Calculated properties

c-indium(III) oxide, Si$_\text{In}$, charge +1, on the In site with 6 O at 2.18 Å | r2SCAN (remark: such values missed their lab check, which had only other elements) | initial-state In 3d core-level binding-energy shift relative to the perfect crystal, averaged over 6 atoms 3.3 Å from the defect center: 0.47 eV | initial-state In 3d core-level binding-energy shift relative to the perfect crystal, averaged over 3 atoms 3.8 Å from the defect center: 0.39 eV
cubic indium(III) phosphide in F$\bar{4}$3m, C$_\text{P}$, charge -1 | r2SCAN (remark: such values missed their lab check, which had only other elements; one k-point can split like atoms by about 0.3 eV) | initial-state In 3d core-level binding-energy shift relative to the perfect crystal, averaged over 4 atoms 2.2 Å from the defect center: -0.47 eV | initial-state P 2p core-level binding-energy shift relative to the perfect crystal, averaged over 12 atoms 4.1 Å from the defect center: -0.28 eV